Computed values

r2SCAN predicts that Rb2In4IClBr4 (Cmmm) has a direction-averaged hole mass m_h (harmonic mean) of 0.524 m0 and a highest zone-center phonon frequency of the computed cell of 134.7 cm^-1.